DFT results

FeNi5 [Cmmm]; DFT (PBEsol); near-Fermi-level density of states (DOS, window half-width ≈ 0.2 eV): 0.969 states/eV per atom; spin polarization near E_F: -67.11 %; largest atomic spin magnetic moment: 2.764 μ_B
CSi7 [No. 115], under uniaxial strain of -3% in the [110] direction; DFT (r2SCAN); near-Fermi-level density of states (DOS, window half-width ≈ 0.2 eV): 0.030 states/eV per atom; E_strained − E_unstrained: 7.615 meV/atom; uniaxial stress (tension positive): -4.553 GPa
HfTa [Pm-3m]; DFT (PBEsol); near-Fermi-level density of states (DOS, window half-width ≈ 0.2 eV): 1.809 states/eV per atom; ⟨v_F⟩: 4.420 10⁵ m/s
WCo3Si5 [No. 119]; DFT (r2SCAN); near-Fermi-level density of states (DOS, window half-width ≈ 0.2 eV): 0.262 states/eV per atom